Calculated properties

We ran r2SCAN+U+rVV10 on C4H6NiO6 (space group P21/c) and found that its largest spin moment within a sphere is 1.71 μB, its mean spin splitting in the top 1 eV of filled states is 0.019 eV, its mean spin splitting in the bottom 1 eV of empty states is 0.009 eV and its best other order less best altermagnet is 0.0 meV per magnetic atom.
We ran r2SCAN+U on Ba3Sn2MoO9 (space group C2/m) and found that its largest spin moment within a sphere is 1.11 μB.
When CoGa2O4 (space group P4122) is calculated with r2SCAN+U, the largest spin moment within a sphere is 2.59 μB and the best other order less best altermagnet is -3.0 meV per magnetic atom.
We ran r2SCAN on Cr3CoB3 (space group Cmcm) and found that its largest spin moment within a sphere is 1.22 μB.